First-principles data

LaCuI in C2/m, no. 12 by r2SCAN+rVV10 -> magnetic moment 0.00 Bohr magnetons per atom